First-principles data

[HSE06 hybrid DFT] ferroelectric LiNbO₃ (space group R3c, rhombohedral), niobium-site gold (remark: this charge state isn't settled): nearest-neighbor Au-O distance (charge state -3) = 2.10 angstrom, magnitude of the Au displacement from its lattice site for defect charge -3 = 0.07 angstrom, nearest-neighbor Au-O distance (charge state -4) = 1.99 angstrom, magnitude of the Au displacement from its lattice site for defect charge -4 = 0.92 angstrom